Calculated properties

Within HSEsol, NbS (space group P63/mmc) (input structure: wurtzite (B4)) (remark: doubtful) is found to have a D(E) averaged from about 0.2 eV below to about 0.2 eV above E_F of 0.777 states/eV per atom.
Ti2NbAl5 (space group I4/mmm) was studied in HSEsol, where its D(E) averaged from about 0.2 eV below to about 0.2 eV above E_F equals 0.403 states/eV per atom.
Within HSE06, Hf4MoN4 (space group I4/m) is found to have a D(E) averaged from about 0.2 eV below to about 0.2 eV above E_F of 0.117 states/eV per atom.
LuHgPb (space group P63/mmc) was studied in PBEsol (remark: doubtful), where its D(E) averaged from about 0.2 eV below to about 0.2 eV above E_F equals 0.343 states/eV per atom.
Within LDA, Al4NAs3 (space group Amm2) (external pressure of 4 GPa) is found to have a D(E) averaged from about 0.2 eV below to about 0.2 eV above E_F of 0.124 states/eV per atom.
Within HSE06, Zr2GeC MAX phase (space group P63/mmc) (+0.75% biaxial strain in the (0001) plane) is found to have a D(E) averaged from about 0.2 eV below to about 0.2 eV above E_F of 0.284 states/eV per atom, an E(ε) − E(0) of 1.744 meV per atom and a direction-averaged in-plane stress σ_ip (positive for tension) of 2.139 GPa.
Within v2-sregTM, rocksalt GaTe (space group Fm-3m) (external pressure of 6 GPa) is found to have a D(E) averaged from about 0.2 eV below to about 0.2 eV above E_F of 0.365 states/eV per atom and a Fermi-surface average of v_F of 12.18 10⁵ m/s.
Within PBEsol, Cr2Rh3 (space group I4/mmm) (+4.5% shear, axes [110] and [001]) is found to have a D(E) averaged from about 0.2 eV below to about 0.2 eV above E_F of 0.976 states/eV per atom, an E(ε) − E(0) of 14.48 meV per atom and a τ of 8.050 GPa.
Within r²SCAN-L, TaCu4Al5 (space group P4/mmm) is found to have a D(E) averaged from about 0.2 eV below to about 0.2 eV above E_F of 0.395 states/eV per atom.
IrCuAl2 (space group Cmme) (at 3 GPa) was studied in HSE12s+SOC, where its D(E) averaged from about 0.2 eV below to about 0.2 eV above E_F equals 0.051 states/eV per atom.
Within WC, HfCuIn (space group P-62m) is found to have a D(E) averaged from about 0.2 eV below to about 0.2 eV above E_F of 0.341 states/eV per atom.
HfTaSnSe6 (space group P3m1) was studied in LDA, where its D(E) averaged from about 0.2 eV below to about 0.2 eV above E_F equals 0.288 states/eV per atom.
Within PBEsol, USbS (space group I4/mmm) is found to have a D(E) averaged from about 0.2 eV below to about 0.2 eV above E_F of 1.883 states/eV per atom, a spin polarisation in the vicinity of the Fermi level of 85.01 % and a largest atomic spin magnetic moment of 2.091 μB.
Within HSE12s, CaCu2Al (space group R-3m) (in the BaCu2Al lattice) is found to have a D(E) averaged from about 0.2 eV below to about 0.2 eV above E_F of 0.422 states/eV per atom and a Fermi-surface average of v_F of 8.139 10⁵ m/s.
Co4Pd3Ni3 (space group P3m1) was studied in HSE06, where its D(E) averaged from about 0.2 eV below to about 0.2 eV above E_F equals 0.406 states/eV per atom, its spin polarisation in the vicinity of the Fermi level equals -39.67 % and its largest atomic spin magnetic moment equals 2.305 μB.
Be5Fe (space group F-43m) was studied in PBEsol, where its D(E) averaged from about 0.2 eV below to about 0.2 eV above E_F equals 0.539 states/eV per atom, its spin polarisation in the vicinity of the Fermi level equals -55.96 %, its largest atomic spin magnetic moment equals 1.281 μB, its magnetocrystalline anisotropy per atom (positive favours an easy axis over an easy plane) equals 0.000 meV per atom, its magneto-crystalline anisotropy energy (MAE) per volume (positive values favour an easy axis) equals 0.000 MJ/m³ and its element-resolved orbital moment for the most magnetic element equals 0.098 μB.
Within HSEsol, RuNi2Pt2Pd (space group P4/mmm) is found to have a D(E) averaged from about 0.2 eV below to about 0.2 eV above E_F of 0.501 states/eV per atom, a spin polarisation in the vicinity of the Fermi level of -13.65 % and a largest atomic spin magnetic moment of 1.214 μB.
Fe2PtNiN (space group P4/mmm) (external pressure of 15 GPa) was studied in HSE06, where its D(E) averaged from about 0.2 eV below to about 0.2 eV above E_F equals 0.257 states/eV per atom, its spin polarisation in the vicinity of the Fermi level equals -48.77 % and its largest atomic spin magnetic moment equals 3.052 μB.
ZrNiAs (space group Cmcm) (+1.6% biaxial strain in the (001) plane) was studied in r²SCAN, where its D(E) averaged from about 0.2 eV below to about 0.2 eV above E_F equals 0.790 states/eV per atom.
WZr2Mo2C5 (space group R3m) was studied in r²SCAN, where its D(E) averaged from about 0.2 eV below to about 0.2 eV above E_F equals 0.501 states/eV per atom.
IrCu8 (space group I4/mmm) was studied in LDA, where its D(E) averaged from about 0.2 eV below to about 0.2 eV above E_F equals 0.467 states/eV per atom.
Within r²SCAN, Mg2Ni2Al (space group Immm) (+6.75% shear, axes [001] and [100]) is found to have a D(E) averaged from about 0.2 eV below to about 0.2 eV above E_F of 0.414 states/eV per atom, an E(ε) − E(0) of 10.58 meV per atom and a τ of 3.314 GPa.
Within PBEsol, K2TaCl6 (space group Fm-3m) (-1% biaxial strain in the (110) plane) is found to have a D(E) averaged from about 0.2 eV below to about 0.2 eV above E_F of 0.867 states/eV per atom, an E(ε) − E(0) of 1.049 meV per atom and a direction-averaged in-plane stress σ_ip (positive for tension) of -0.352 GPa.
HfTa4MoSi4 (space group P4/m) was studied in LDA, where its D(E) averaged from about 0.2 eV below to about 0.2 eV above E_F equals 0.604 states/eV per atom.